DFT results

Formula & Symmetry & System & Functional & Remark & Result \\
\hline
Zr$_{2}$IrRu$_{3}$ & #166 & (0001) plane strained biaxially by -0.75% & DFT (LDA) & doubtful: the average over energy may be far from the value at the Fermi level itself, and can even change the other way & density of states within about 0.2 eV of the Fermi energy 1.103 states/eV per atom \\
TiCo8 & I4/mmm & -1.6% uniaxial strain along [001] & DFT-PBEsol & - & cell length a 7.483 angstrom; lattice parameter c 3.440 angstrom; mass density 8.955 g/cm3; average nearest-neighbor distance 2.398 angstrom; shortest Ti nearest-neighbour distance 2.514 angstrom; longest Ti bond length in the first coordination shell 2.540 angstrom \\